DFT results

InGa2AlO6 (11-20) (R-3), t_film = 10.3 Å / LDA / calculated Eg^dir: 2.124 eV
CaLaPt4 (F-43m), Au replacing Pt, 1 in every 16 substituted / HSE12 / density of states N(E) averaged over approximately EF ± 0.4 eV: 0.434 states/eV per atom
GeSi8C (11-20) (R3m), t_film = 5.6 Å / r²SCAN / vacuum work function: 5.10 eV
Co2Pt2Ni7 (1 0 0) (C2/m), t_film = 11.4 Å / PBEsol / magnetic moment per atom: 0.83 μB/atom
Mg3PtPd2 (P4/mmm), (110) surface, 12.7 Å film / vdW-DF-cx / vacuum work function: 3.80 eV
CsRbRuCl4Br2 (I-4m2) / rMS-RPBEl / magnetic moment per atom: 0.22 μB/atom
HfNiP (P-6m2) / r²SCAN / a-axis lattice constant: 3.721 Å / lattice parameter c: 3.587 Å
α-SnS (Pnma), Cd substituting for Sn, 1 in 16 / HSE06 / a-axis lattice constant: 11.36 Å / cell parameter along the b axis: 3.959 Å / lattice parameter c: 4.543 Å / average of the 3 shortest interatomic distances from the doping site: 2.492 Å / change in average atomic volume: 0.759 %